{"compound": "Mn₂O₈V₃", "space_group": "P6₃mc", "method": "r²SCAN+rVV10", "magnetic moment [μB per atom]": 0.0}
{"compound": "Be₂GeSb₄Sn", "space_group": "I4̄", "method": "r²SCANh", "magnetic moment [μB per atom]": 0.0}
{"compound": "Li4BaP2", "space_group": "R-3m", "method": "r2SCAN", "magnetic moment [μB per atom]": 0.0}
{"compound": "TbMn4Si2", "space_group": "P42/mnm", "method": "r2SCAN", "remark": "4f moments left out", "magnetic moment [μB per atom]": 0.0}
{"compound": "AuSbTl", "space_group": "Pna2₁", "method": "r2SCAN", "magnetic moment [μB per atom]": 0.0}
{"compound": "MgPt7", "space_group": "Fm-3m", "method": "r²SCAN+rVV10", "magnetic moment [μB per atom]": 0.0}
{"compound": "Cd₄Er", "space_group": "Imma", "method": "r2SCAN", "remark": "4f moments left out", "magnetic moment [μB per atom]": 0.0}
{"compound": "In₂Rh₃S₂", "space_group": "R3̄m", "method": "r2SCAN", "magnetic moment [μB per atom]": 0.0}
{"compound": "CaNi₅Si₂", "space_group": "I4/mmm", "method": "r2SCAN", "magnetic moment [μB per atom]": 0.0}
{"compound": "C₃Hf₄N", "space_group": "C2/m", "method": "r2SCAN", "magnetic moment [μB per atom]": 0.0}
{"compound": "AlBaF₅", "space_group": "P2₁2₁2₁", "method": "r2SCAN", "magnetic moment [μB per atom]": 0.0}
{"compound": "CdCu₂In₂Se₅", "space_group": "C222₁", "method": "HSE06", "magnetic moment [μB per atom]": 0.0}
{"compound": "S₂Sc₃", "space_group": "R3̄m", "method": "r2SCAN", "magnetic moment [μB per atom]": 0.2}
{"compound": "Zr6C5", "space_group": "C2/m", "method": "r2SCAN", "magnetic moment [μB per atom]": 0.0}
{"compound": "Ag2Ga2TeSe3", "space_group": "C2", "method": "HSE06", "magnetic moment [μB per atom]": 0.0}
{"compound": "Fe2TiGa", "space_group": "Fm-3m", "method": "r2SCAN", "magnetic moment [μB per atom]": 0.9}
{"compound": "Cd₃S₂Se", "space_group": "Cmc2₁", "method": "r²SCAN+rVV10", "magnetic moment [μB per atom]": 0.0}
{"compound": "CuMg₂Zr", "space_group": "I4/mmm", "method": "r2SCAN", "magnetic moment [μB per atom]": 0.0}
{"compound": "Ca3N2", "space_group": "P-3m1", "method": "r2SCAN", "magnetic moment [μB per atom]": 0.0}
{"compound": "La₃LiMnO₇", "space_group": "P2₁/m", "method": "r2SCAN", "magnetic moment [μB per atom]": 0.0}
{"compound": "spinel CoO₄Rh₂", "method": "r²SCAN+U", "magnetic moment [μB per atom]": 0.0}
{"compound": "N₄Zr₃", "space_group": "Pnma", "method": "r²SCAN+rVV10", "magnetic moment [μB per atom]": 0.0}
{"compound": "CoSi₂Y₂", "space_group": "C2/m", "method": "r2SCAN", "remark": "the magnetic order is undecided", "magnetic moment [μB per atom]": 0.1}
{"compound": "As₄BeCdPb₂", "space_group": "I4̄2m", "method": "r²SCAN+rVV10", "magnetic moment [μB per atom]": 0.0}
{"compound": "CrB-type AlZr", "method": "r²SCAN+rVV10", "magnetic moment [μB per atom]": 0.0}
{"compound": "Cu₂S₂SiTe₂Zn", "space_group": "C2", "method": "r²SCAN+rVV10", "magnetic moment [μB per atom]": 0.0}
{"compound": "Ag₂AsCuS₄", "space_group": "I4̄", "method": "HSE06", "magnetic moment [μB per atom]": 0.0}
{"compound": "V₇W", "space_group": "R3̄m", "method": "r2SCAN", "remark": "the magnetic order is undecided", "magnetic moment [μB per atom]": 0.0}
{"compound": "Ca₂CdS₄Zn", "space_group": "I4̄2m", "method": "r2SCAN", "magnetic moment [μB per atom]": 0.0}
{"compound": "AgBaBiSe₃", "space_group": "P2₁/m", "method": "HSE06", "magnetic moment [μB per atom]": 0.0}
{"compound": "KCu4As2", "space_group": "R-3m", "method": "rev-vdW-DF2", "magnetic moment [μB per atom]": 0.0}
{"compound": "Ho₅Sb₂Tl₂", "space_group": "Cmce", "method": "r2SCAN", "remark": "4f moments left out; the magnetic order is undecided", "magnetic moment [μB per atom]": 0.1}